the aqueous cleavage of the Ge-Si bond of GeHF2-SiH3 (a cluster model of SiGe) by F⁻ (3 further explicit waters, etchant at 1 mol/L, associative path) was studied in ωB97M-V/SMD//B3LYP-D4 (remark: this method missed its lab check), where its Gibbs energy of the reactant complex relative to the separated reactants (25 °C) equals 33.7 kJ/mol, its Gibbs energy of the first intermediate relative to the separated reactants (adduct, 25 °C) equals 4.4 kJ/mol, its Gibbs energy of the second transition state relative to the separated reactants (Ge-O forms, 25 °C) equals 58.9 kJ/mol, its Gibbs energy of the second intermediate relative to the separated reactants (adduct, 25 °C) equals 56.0 kJ/mol, its Gibbs energy of the third transition state relative to the separated reactants (Ge-Si breaks, 25 °C) equals 145.8 kJ/mol and its Gibbs energy of the third intermediate relative to the separated reactants (with the bond broken and a new group on the center, 25 °C) equals 130.9 kJ/mol.
Within ωB97M-V/C-PCM//B3LYP-D4, the aqueous cleavage of the Si-F bond of Si(OSiH3)3-F (a cluster model of fluorinated SiO2) by water (helped by NH4⁺) (3 additional explicit water molecules, 1 M etchant, associative mechanism) (remark: this method missed its lab check) is found to have a Gibbs energy of the reactant complex relative to the separated reactants (25 °C) of 42.6 kJ/mol, a Gibbs energy of the first transition state relative to the separated reactants (Si-O forms, 25 °C) of 58.1 kJ/mol, a Gibbs energy of the first intermediate relative to the separated reactants (adduct, 25 °C) of 52.5 kJ/mol, a Gibbs energy of the second intermediate relative to the separated reactants (adduct, 25 °C) of 83.5 kJ/mol, a Gibbs energy of the third transition state relative to the separated reactants (Si-F breaks, 25 °C) of 98.6 kJ/mol and a Gibbs energy of the product complex relative to the separated reactants (25 °C) of 49.2 kJ/mol.
Within PBE0-D3(BJ)/SMD//B3LYP-D4, the aqueous cleavage of the Si-O bond of Si-OH at a corner of the cage Si4O6, whose other corners bear H (a cluster model of SiO2) by HF2⁻ (3 additional explicit water molecules, 1 M etchant, associative mechanism) (remark: this method missed its lab check) is found to have a Gibbs energy of the reactant complex relative to the separated reactants (25 °C) of 13.3 kJ/mol, a Gibbs energy of the first transition state relative to the separated reactants (Si-F forms and H transfer, 25 °C) of 39.5 kJ/mol, a Gibbs energy of the first intermediate relative to the separated reactants (adduct, 25 °C) of 8.3 kJ/mol, a Gibbs energy of the second transition state relative to the separated reactants (Si-O forms and H transfer, 25 °C) of 29.5 kJ/mol, a Gibbs energy of the second intermediate relative to the separated reactants (adduct, 25 °C) of 13.5 kJ/mol and a Gibbs energy of the third transition state relative to the separated reactants (Si-O breaks and H transfer, 25 °C) of 29.7 kJ/mol.
aqueous-phase scission of the germanium–oxygen bond in GeCl3-OGeH3 (a molecular model for GeO2) by the OH⁻ ion (3 additional explicit water molecules, 1 M etchant, associative mechanism) was studied in PBE0-D3(BJ)/SMD//B3LYP-D4 (remark: this method missed its lab check), where its Gibbs energy of the reactant complex relative to the separated reactants (25 °C) equals 38.0 kJ/mol, its Gibbs energy of the first transition state relative to the separated reactants (Ge-O forms and H transfer, 25 °C) equals 49.5 kJ/mol, its Gibbs energy of the first intermediate relative to the separated reactants (adduct, 25 °C) equals -55.7 kJ/mol, its Gibbs energy of the second transition state relative to the separated reactants (Ge-O forms, 25 °C) equals -26.6 kJ/mol, its Gibbs energy of the second intermediate relative to the separated reactants (adduct, 25 °C) equals -33.0 kJ/mol and its Gibbs energy of the third transition state relative to the separated reactants (2 H transfers, 25 °C) equals -9.8 kJ/mol.
the aqueous oxidation of the Si-H bond of Si(OH)F2-H by HO2⁻ (3 further explicit waters, etchant at 1 mol/L, multistep oxidation) was studied in DLPNO-CCSD(T)/CBS//B3LYP-D4 plus ωB97M-V/SMD solvation (remark: this method missed its lab check), where its Gibbs energy of the reactant complex relative to the separated reactants (25 °C) equals -28.6 kJ/mol, its Gibbs energy of the intermediate relative to the separated reactants (adduct, 25 °C) equals -41.2 kJ/mol, its Gibbs energy of the second transition state relative to the separated reactants (H-O forms, Si-H breaks, O-O breaks and H transfer, 25 °C) equals 16.9 kJ/mol and its Gibbs energy of the product complex relative to the separated reactants (25 °C) equals -506.1 kJ/mol.
the aqueous cleavage of the Si-C bond of SiF3-CH(SiH3)2 (a cluster model of SiC or SiCO) by OH⁻ (3 further explicit waters, etchant at 1 mol/L, associative path) was studied in LC-ωPBE-D3(BJ)/SMD//B3LYP-D4 (remark: this method missed its lab check), where its Gibbs energy of the reactant complex relative to the separated reactants (25 °C) equals 34.5 kJ/mol, its Gibbs energy of the first intermediate relative to the separated reactants (adduct, 25 °C) equals -61.3 kJ/mol, its Gibbs energy of the second transition state relative to the separated reactants (Si-C breaks, 25 °C) equals 76.5 kJ/mol, its Gibbs energy of the second intermediate relative to the separated reactants (with the bond broken and a new group on the center, 25 °C) equals 57.3 kJ/mol and its Gibbs energy of the product complex relative to the separated reactants (25 °C) equals -137.5 kJ/mol.
the aqueous cleavage of the Si-O bond of SiH2(OH)-OSiH3 (a cluster model of hydrogen silsesquioxane) by water (helped by H3PO4) (3 additional explicit water molecules, 1 M etchant, associative mechanism) was studied in ωB97M-V/SMD//B3LYP-D4 (remark: this method missed its lab check), where its Gibbs energy of the reactant complex relative to the separated reactants (25 °C) equals 30.4 kJ/mol, its Gibbs energy of the first transition state relative to the separated reactants (Si-O forms, 25 °C) equals 50.4 kJ/mol, its Gibbs energy of the intermediate relative to the separated reactants (adduct, 25 °C) equals 50.2 kJ/mol, its Gibbs energy of the second transition state relative to the separated reactants (Si-O breaks and 4 H transfers, 25 °C) equals 78.8 kJ/mol and its Gibbs energy of the product complex relative to the separated reactants (25 °C) equals 46.1 kJ/mol.
the H3O⁺-assisted cleavage of the Si–N bond of Si(NH2)3-NH2 (a Si3N4 model cluster) by H3PO4 in water (3 extra explicit H2O, [preassociated etchant] = 1 M, associative mechanism) was studied in ωB97M-V/C-PCM//B3LYP-D4 (remark: this method missed its lab check), where its Gibbs energy of the reactant complex relative to the separated reactants (25 °C) equals -55.0 kJ/mol, its Gibbs energy of the first transition state relative to the separated reactants (Si-O forms, 25 °C) equals -40.0 kJ/mol, its Gibbs energy of the first intermediate relative to the separated reactants (adduct, 25 °C) equals -57.6 kJ/mol, its Gibbs energy of the second intermediate relative to the separated reactants (adduct, 25 °C) equals -47.0 kJ/mol, its Gibbs energy of the second transition state relative to the separated reactants (4 H transfers, 25 °C) equals -34.9 kJ/mol and its Gibbs energy of the third intermediate relative to the separated reactants (adduct, 25 °C) equals -128.5 kJ/mol.
Within PBE0-D3(BJ)/SMD//B3LYP-D4, the Si-Si bond-breaking attack of NH2O⁻(aq) on the Si(SiH3)(OH)2-SiH3 cluster model of silicon (3 additional explicit water molecules, 1 M etchant, associative mechanism) (remark: this method missed its lab check) is found to have a Gibbs energy of the reactant complex relative to the separated reactants (25 °C) of -29.5 kJ/mol, a Gibbs energy of the first transition state relative to the separated reactants (Si-O forms, 25 °C) of 9.9 kJ/mol, a Gibbs energy of the first intermediate relative to the separated reactants (adduct, 25 °C) of -0.3 kJ/mol, a Gibbs energy of the second transition state relative to the separated reactants (Si-Si breaks, 25 °C) of 4.4 kJ/mol, a Gibbs energy of the second intermediate relative to the separated reactants (with the bond broken and a new group on the center, 25 °C) of -13.5 kJ/mol and a Gibbs energy of the third transition state relative to the separated reactants (H transfer, 25 °C) of -11.5 kJ/mol.
Within PBE0-D3(BJ)/SMD//B3LYP-D4, the aqueous cleavage of the Si-O bond of Si(OSiH3)2(OH)-OSiH3 (a cluster model of SiO2) by two HF (3 further explicit waters, etchant at 1 mol/L, its parts already together, associative path) (remark: this method missed its lab check) is found to have a Gibbs energy of the reactant complex relative to the separated reactants (25 °C) of 25.5 kJ/mol, a Gibbs energy of the first transition state relative to the separated reactants (Si-F forms, 25 °C) of 69.5 kJ/mol, a Gibbs energy of the first intermediate relative to the separated reactants (adduct, 25 °C) of 54.1 kJ/mol, a Gibbs energy of the second intermediate relative to the separated reactants (adduct, 25 °C) of 51.9 kJ/mol and a Gibbs energy of the product complex relative to the separated reactants (25 °C) of 24.3 kJ/mol.
Within ωB97M-V/C-PCM//B3LYP-D4, the aqueous oxidation of the Si-Si bond of Si(SiH3)F2-SiH3 (a cluster model of silicon) by H2O2 with F⁻ (extra explicit H2O: 3, etchant: 1 M and preassociated, oxidation: multistep) (remark: this method missed its lab check) is found to have a Gibbs energy of the reactant complex relative to the separated reactants (25 °C) of 19.5 kJ/mol, a Gibbs energy of the first transition state relative to the separated reactants (Si-O forms and 2 H transfers, 25 °C) of 19.7 kJ/mol, a Gibbs energy of the intermediate relative to the separated reactants (adduct, 25 °C) of 2.7 kJ/mol, a Gibbs energy of the second transition state relative to the separated reactants (Si-O forms, Si-Si breaks, O-O breaks and 3 H transfers, 25 °C) of 36.7 kJ/mol and a Gibbs energy of the product complex relative to the separated reactants (25 °C) of -567.6 kJ/mol.
Within r2SCAN-D4/SMD//B3LYP-D4, the aqueous cleavage of the Si-N bond of Si(NHSiH3)F2-NHSiH3 (a cluster model of silicon nitride) by water (3 further explicit waters, in pure water, associative path) (remark: this method missed its lab check) is found to have a Gibbs energy of the reactant complex relative to the separated reactants (25 °C) of 15.3 kJ/mol, a Gibbs energy of the first transition state relative to the separated reactants (Si-O forms, 25 °C) of 31.0 kJ/mol, a Gibbs energy of the first intermediate relative to the separated reactants (adduct, 25 °C) of 14.8 kJ/mol, a Gibbs energy of the second intermediate relative to the separated reactants (adduct, 25 °C) of 21.0 kJ/mol, a Gibbs energy of the third intermediate relative to the separated reactants (adduct, 25 °C) of -6.3 kJ/mol and a Gibbs energy of the fourth transition state relative to the separated reactants (Si-N breaks, 25 °C) of 1.1 kJ/mol.
Within LC-ωPBE-D3(BJ)/SMD//B3LYP-D4, the aqueous cleavage of the Si-N bond of Si(OH)3-N(SiH3)2 (a cluster model of silicon nitride) by water (helped by H2SO4) (3 further explicit waters, etchant at 1 mol/L, its parts already together, associative path) (remark: this method missed its lab check) is found to have a Gibbs energy of the reactant complex relative to the separated reactants (25 °C) of 16.6 kJ/mol, a Gibbs energy of the first transition state relative to the separated reactants (Si-O forms, 25 °C) of 51.7 kJ/mol, a Gibbs energy of the first intermediate relative to the separated reactants (adduct, 25 °C) of 37.1 kJ/mol, a Gibbs energy of the second transition state relative to the separated reactants (H transfer, 25 °C) of 44.4 kJ/mol, a Gibbs energy of the second intermediate relative to the separated reactants (adduct, 25 °C) of 46.5 kJ/mol and a Gibbs energy of the third transition state relative to the separated reactants (Si-N breaks, 25 °C) of 50.7 kJ/mol.
the aqueous cleavage of the Y-O bond of YCl2(H2O)-OY(OH)2(H2O) (a cluster model of Y2O3) by F⁻ (3 further explicit waters, etchant at 1 mol/L, a path on which the metal first binds the new group) was studied in ωB97M-V/SMD//B3LYP-D4 (remark: this method missed its lab check; includes the metal's uptake of water; the metal may hold too few waters; forms with a further bridge, which can be much lower, were left out), where its Gibbs energy of the reactant complex relative to the separated reactants (25 °C) equals -89.6 kJ/mol, its Gibbs energy of the first transition state relative to the separated reactants (Y-F forms, 25 °C) equals -61.8 kJ/mol, its Gibbs energy of the intermediate relative to the separated reactants (with the bond whole and a new group other than water on the metal, 25 °C) equals -102.3 kJ/mol, its Gibbs energy of the second transition state relative to the separated reactants (Y-O breaks, 25 °C) equals -49.0 kJ/mol and its Gibbs energy of the product complex relative to the separated reactants (25 °C) equals -56.0 kJ/mol.
Within LC-ωPBE-D3(BJ)/SMD//B3LYP-D4, the aqueous oxidation of the Si-Si bond of Si(AsH2)(SiH3)(OH)-SiH3 (a cluster model of silicon with arsenic) by peracetic acid (3 more waters included explicitly, 1 mol dm⁻³ etchant, oxidation proceeds stepwise) (remark: this method missed its lab check) is found to have a Gibbs energy of the reactant complex relative to the separated reactants (25 °C) of 14.1 kJ/mol, a Gibbs energy of the first transition state relative to the separated reactants (Si-O forms and H transfer, 25 °C) of 76.2 kJ/mol, a Gibbs energy of the intermediate relative to the separated reactants (adduct, 25 °C) of 77.0 kJ/mol, a Gibbs energy of the second transition state relative to the separated reactants (Si-O forms, Si-Si breaks and O-O breaks, 25 °C) of 103.7 kJ/mol and a Gibbs energy of the product complex relative to the separated reactants (25 °C) of -500.1 kJ/mol.
Within r2SCAN-D4/SMD//B3LYP-D4, the HF-aided aqueous reaction of water with the SiO2 model cluster Si(OSiH3)2(OH)-OSiH3 that breaks the Si–O bond (3 additional explicit water molecules, 1 M etchant, associative mechanism) (remark: this method missed its lab check) is found to have a Gibbs energy of the reactant complex relative to the separated reactants (25 °C) of 22.1 kJ/mol, a Gibbs energy of the first transition state relative to the separated reactants (Si-O forms, 25 °C) of 60.6 kJ/mol, a Gibbs energy of the intermediate relative to the separated reactants (adduct, 25 °C) of 55.7 kJ/mol, a Gibbs energy of the second transition state relative to the separated reactants (Si-O breaks and 2 H transfers, 25 °C) of 75.7 kJ/mol and a Gibbs energy of the product complex relative to the separated reactants (25 °C) of 32.8 kJ/mol.
the aqueous cleavage of the Si-N bond of Si(OH)2-NH in the ring Si(OH)2NH(SiH2NH)2 (a cluster model of silicon nitride) by water (helped by H3PO4) (3 further explicit waters, etchant at 1 mol/L, associative path) was studied in r2SCAN-D4/SMD//B3LYP-D4 (remark: this method missed its lab check), where its Gibbs energy of the reactant complex relative to the separated reactants (25 °C) equals 4.2 kJ/mol, its Gibbs energy of the first transition state relative to the separated reactants (Si-O forms, 25 °C) equals 37.9 kJ/mol, its Gibbs energy of the first intermediate relative to the separated reactants (adduct, 25 °C) equals 15.3 kJ/mol, its Gibbs energy of the second intermediate relative to the separated reactants (adduct, 25 °C) equals 13.0 kJ/mol, its Gibbs energy of the third transition state relative to the separated reactants (H transfer, 25 °C) equals 20.1 kJ/mol and its Gibbs energy of the third intermediate relative to the separated reactants (adduct, 25 °C) equals 18.9 kJ/mol.
the aqueous cleavage of the Si-O bond of Si((CH2)3NH2)(OH)2-OSiH3 (a cluster model of a low-k film or a silane's monolayer) by water (extra explicit H2O: 3, medium: pure water, mechanism: associative) was studied in ωB97M-V/SMD//B3LYP-D4 (remark: this method missed its lab check), where its Gibbs energy of the reactant complex relative to the separated reactants (25 °C) equals 9.4 kJ/mol, its Gibbs energy of the first transition state relative to the separated reactants (Si-O forms, 25 °C) equals 64.5 kJ/mol, its Gibbs energy of the first intermediate relative to the separated reactants (adduct, 25 °C) equals 63.1 kJ/mol, its Gibbs energy of the second intermediate relative to the separated reactants (adduct, 25 °C) equals 52.2 kJ/mol, its Gibbs energy of the third transition state relative to the separated reactants (Si-O breaks, 25 °C) equals 61.5 kJ/mol and its Gibbs energy of the product complex relative to the separated reactants (25 °C) equals 16.4 kJ/mol.
H3PO4-mediated Ga–As bond scission in the GaAs model cluster Ga(OH)2(H2O)-AsH2 in water (1 further explicit water, etchant at 1 mol/L, a path on which the metal first binds the new group) was studied in PBE0-D3(BJ)/SMD//B3LYP-D4 (remark: this method missed its lab check; a structure keeps a stray imaginary mode; includes the metal's uptake of water; the metal may hold too few waters), where its Gibbs energy of the reactant complex relative to the separated reactants (25 °C) equals -34.8 kJ/mol.
Within LC-ωPBE-D3(BJ)/SMD//B3LYP-D4, aqueous-phase scission of the silicon–nitrogen bond in Si(OH)3-NHBH2 (a molecular model for SiBN) by the HF2⁻ ion (3 additional explicit water molecules, 1 M etchant, associative mechanism) (remark: this method missed its lab check) is found to have a Gibbs energy of the reactant complex relative to the separated reactants (25 °C) of 12.6 kJ/mol, a Gibbs energy of the first transition state relative to the separated reactants (Si-F forms, 25 °C) of 66.1 kJ/mol, a Gibbs energy of the first intermediate relative to the separated reactants (adduct, 25 °C) of 35.8 kJ/mol, a Gibbs energy of the second intermediate relative to the separated reactants (adduct, 25 °C) of 69.1 kJ/mol, a Gibbs energy of the third transition state relative to the separated reactants (Si-N breaks, 25 °C) of 74.4 kJ/mol and a Gibbs energy of the product complex relative to the separated reactants (25 °C) of -36.1 kJ/mol.
the aqueous oxidation of the Si-Sn bond of SiH2(OH)-SnH3 (a cluster model of SiGeSn) by H2O2 (3 further explicit waters, etchant at 1 mol/L, multistep oxidation) was studied in PBE0-D3(BJ)/SMD//B3LYP-D4 (remark: this method missed its lab check), where its Gibbs energy of the reactant complex relative to the separated reactants (25 °C) equals 17.0 kJ/mol, its Gibbs energy of the first transition state relative to the separated reactants (Si-O forms, Si-Sn breaks and H transfer, 25 °C) equals 55.9 kJ/mol, its Gibbs energy of the intermediate relative to the separated reactants (with the bond broken and a new group on the center, 25 °C) equals 48.9 kJ/mol, its Gibbs energy of the second transition state relative to the separated reactants (Sn-O forms, O-O breaks and H transfer, 25 °C) equals 73.6 kJ/mol and its Gibbs energy of the product complex relative to the separated reactants (25 °C) equals -425.4 kJ/mol.
Within r2SCAN-D4/SMD//B3LYP-D4, the aqueous oxidation of the Ge-Ge bond of GeH(GeH3)(SiH3)-GeH3 (a cluster model of SiGe) by H2O2 (3 further explicit waters, etchant at 1 mol/L, one-step oxidation) (remark: this method missed its lab check) is found to have a Gibbs energy of the reactant complex relative to the separated reactants (25 °C) of 26.9 kJ/mol, a Gibbs energy of the transition state relative to the separated reactants (2 Ge-O bonds form, Ge-Ge breaks, O-O breaks and H transfer, 25 °C) of 114.6 kJ/mol and a Gibbs energy of the product complex relative to the separated reactants (25 °C) of -312.7 kJ/mol.
Within ωB97M-V/C-PCM//B3LYP-D4, aqueous-phase silicon–nitrogen bond hydrolysis assisted by NH3 in silicon nitride modeled as the SiF3-N(SiH3)2 cluster (3 additional explicit water molecules, 1 M etchant, associative mechanism) (remark: this method missed its lab check) is found to have a Gibbs energy of the reactant complex relative to the separated reactants (25 °C) of 36.1 kJ/mol, a Gibbs energy of the first intermediate relative to the separated reactants (adduct, 25 °C) of 11.7 kJ/mol, a Gibbs energy of the second intermediate relative to the separated reactants (adduct, 25 °C) of -35.2 kJ/mol, a Gibbs energy of the third transition state relative to the separated reactants (H transfer, 25 °C) of 21.0 kJ/mol, a Gibbs energy of the third intermediate relative to the separated reactants (adduct, 25 °C) of 12.4 kJ/mol and a Gibbs energy of the fourth transition state relative to the separated reactants (Si-N breaks and H transfer, 25 °C) of 14.4 kJ/mol.
acid hydrolysis of the Ge–O bond in Ge(OH)3-OSiH3 (a cluster model of SiGe oxide) with aqueous H3O⁺ (3 additional explicit water molecules, 1 M etchant, associative mechanism) was studied in LC-ωPBE-D3(BJ)/SMD//B3LYP-D4 (remark: this method missed its lab check; probably too high, as the hydronium must stay beside the bond), where its Gibbs energy of the reactant complex relative to the separated reactants (25 °C) equals 30.7 kJ/mol, its Gibbs energy of the first transition state relative to the separated reactants (Ge-O forms, 25 °C) equals 55.2 kJ/mol, its Gibbs energy of the first intermediate relative to the separated reactants (adduct, 25 °C) equals 52.4 kJ/mol, its Gibbs energy of the second intermediate relative to the separated reactants (adduct, 25 °C) equals 63.6 kJ/mol, its Gibbs energy of the third transition state relative to the separated reactants (Ge-O breaks and H transfer, 25 °C) equals 65.0 kJ/mol and its Gibbs energy of the product complex relative to the separated reactants (25 °C) equals 50.3 kJ/mol.
Within PBE0-D3(BJ)/SMD//B3LYP-D4, Si–N bond rupture upon H3PO4 attack on the silicon nitride model compound SiF3-NHSiH3 in aqueous media (3 additional explicit water molecules, 1 M etchant, associative mechanism) (remark: this method missed its lab check) is found to have a Gibbs energy of the reactant complex relative to the separated reactants (25 °C) of 21.9 kJ/mol, a Gibbs energy of the first transition state relative to the separated reactants (Si-O forms, 25 °C) of 31.4 kJ/mol, a Gibbs energy of the first intermediate relative to the separated reactants (adduct, 25 °C) of 10.4 kJ/mol, a Gibbs energy of the second transition state relative to the separated reactants (H transfer, 25 °C) of 16.0 kJ/mol, a Gibbs energy of the second intermediate relative to the separated reactants (adduct, 25 °C) of -13.7 kJ/mol and a Gibbs energy of the third transition state relative to the separated reactants (Si-O forms, 25 °C) of 11.2 kJ/mol.
Within ωB97M-V/C-PCM//B3LYP-D4, the aqueous cleavage of the Si-N bond of SiCl(OH)2-NHSiH3 (a cluster model of nitride with leftover Cl) by OH⁻ (3 additional explicit water molecules, 1 M etchant, associative mechanism) (remark: this method missed its lab check) is found to have a Gibbs energy of the reactant complex relative to the separated reactants (25 °C) of -26.7 kJ/mol, a Gibbs energy of the first transition state relative to the separated reactants (Si-O forms and H transfer, 25 °C) of 32.0 kJ/mol, a Gibbs energy of the intermediate relative to the separated reactants (adduct, 25 °C) of -35.4 kJ/mol, a Gibbs energy of the second transition state relative to the separated reactants (Si-N breaks and 2 H transfers, 25 °C) of 42.1 kJ/mol and a Gibbs energy of the product complex relative to the separated reactants (25 °C) of -57.0 kJ/mol.
Within PBE0-D3(BJ)/SMD//B3LYP-D4, Si-H oxidation in SiH(GeH3)F-H (SiGe model cluster) by CH3COOOH(aq) (3 more waters included explicitly, 1 mol dm⁻³ etchant, oxidation proceeds stepwise) (remark: this method missed its lab check) is found to have a Gibbs energy of the reactant complex relative to the separated reactants (25 °C) of 23.9 kJ/mol, a Gibbs energy of the first transition state relative to the separated reactants (Si-O forms and H transfer, 25 °C) of 34.4 kJ/mol, a Gibbs energy of the intermediate relative to the separated reactants (adduct, 25 °C) of 34.5 kJ/mol, a Gibbs energy of the second transition state relative to the separated reactants (H-O forms, Si-H breaks, O-O breaks and H transfer, 25 °C) of 73.9 kJ/mol and a Gibbs energy of the product complex relative to the separated reactants (25 °C) of -423.8 kJ/mol.
Within DLPNO-CCSD(T)/CBS//B3LYP-D4 plus ωB97M-V/SMD solvation, the aqueous cleavage of the Si-N bond of Si(NH2)3-NH2 (a cluster model of silicon nitride) by HO2⁻ (keeping its O-O bond) (3 additional explicit water molecules, 1 M etchant, associative mechanism) (remark: this method missed its lab check) is found to have a Gibbs energy of the reactant complex relative to the separated reactants (25 °C) of 19.2 kJ/mol, a Gibbs energy of the first transition state relative to the separated reactants (Si-O forms, 25 °C) of 52.2 kJ/mol, a Gibbs energy of the first intermediate relative to the separated reactants (adduct, 25 °C) of 35.5 kJ/mol, a Gibbs energy of the second intermediate relative to the separated reactants (adduct, 25 °C) of 11.9 kJ/mol, a Gibbs energy of the third intermediate relative to the separated reactants (adduct, 25 °C) of 15.0 kJ/mol and a Gibbs energy of the third transition state relative to the separated reactants (Si-N breaks, 25 °C) of 20.0 kJ/mol.
Within ωB97M-V/C-PCM//B3LYP-D4, the reaction of HF(aq) with the low-k SiOCH model cluster Si(CH3)2(OH)-OSiH3 that cleaves the Si–O bond (3 additional explicit water molecules, 1 M etchant, associative mechanism) (remark: this method missed its lab check) is found to have a Gibbs energy of the reactant complex relative to the separated reactants (25 °C) of 24.1 kJ/mol, a Gibbs energy of the first transition state relative to the separated reactants (Si-F forms and 3 H transfers, 25 °C) of 95.1 kJ/mol, a Gibbs energy of the first intermediate relative to the separated reactants (adduct, 25 °C) of 78.5 kJ/mol, a Gibbs energy of the second intermediate relative to the separated reactants (adduct, 25 °C) of 84.3 kJ/mol and a Gibbs energy of the product complex relative to the separated reactants (25 °C) of 11.4 kJ/mol.
Within ωB97M-V/SMD//B3LYP-D4, Ge–H bond scission by OH⁻(aq) in the SiGe model cluster Ge(SiH3)3–H (reactants plus 3 explicit H2O, etchant conc. 1 M, direct non-adduct route) (remark: this method missed its lab check) is found to have a Gibbs energy of the reactant complex relative to the separated reactants (25 °C) of 34.5 kJ/mol, a Gibbs energy of the transition state relative to the separated reactants (2 Ge-O bonds form, Ge-H breaks and H transfer, 25 °C) of 125.5 kJ/mol and a Gibbs energy of the product complex relative to the separated reactants (25 °C) of 30.9 kJ/mol.
the aqueous-phase breaking of the Si-H bond of SiHF2-H by the F⁻ ion (3 additional explicit water molecules, 1 M etchant, associative mechanism) was studied in ωB97M-V/SMD//B3LYP-D4 (remark: this method missed its lab check), where its Gibbs energy of the reactant complex relative to the separated reactants (25 °C) equals 25.6 kJ/mol, its Gibbs energy of the intermediate relative to the separated reactants (adduct, 25 °C) equals -19.5 kJ/mol, its Gibbs energy of the second transition state relative to the separated reactants (Si-O forms, Si-H breaks and 3 H transfers, 25 °C) equals 75.1 kJ/mol and its Gibbs energy of the product complex relative to the separated reactants (25 °C) equals -112.2 kJ/mol.
Ge–Ge bond cleavage in the SiGe cluster model GeH(GeH3)(SiH3)-GeH3 by F⁻ in aqueous solution (reactants plus 3 explicit H2O, etchant conc. 1 M, direct non-adduct route) was studied in PBE0-D3(BJ)/SMD//B3LYP-D4 (remark: this method missed its lab check), where its Gibbs energy of the reactant complex relative to the separated reactants (25 °C) equals 33.0 kJ/mol, its Gibbs energy of the intermediate relative to the separated reactants (with the bond broken and a new group on the center, 25 °C) equals 144.5 kJ/mol, its Gibbs energy of the second transition state relative to the separated reactants (Ge-O forms and H transfer, 25 °C) equals 169.7 kJ/mol and its Gibbs energy of the product complex relative to the separated reactants (25 °C) equals 89.7 kJ/mol.